Computed values

Task: estimate the HSE06-D3(BJ)//r2SCAN+rVV10 with a CCSD(T) cluster correction result for the reaction O-SiH2(NHtBu)* + HCOOH → O-SiH2(O2CH)* + tBuNH2 (co-reactant's ligand exchange; following O-H* + SiH2(NHtBu)2 → O-SiH2(NHtBu)* + tBuNH2; the grafted Si is bonded to one O of the surface) on α-cristobalite SiO2(101) with 4.9 single silanols per nm² (1.63 nm² cell) (remark: not checked against measurements).
Answer: E_ads before reaction (negative = bound) -0.73 eV and energy of the separated products relative to the separated reactants -0.04 eV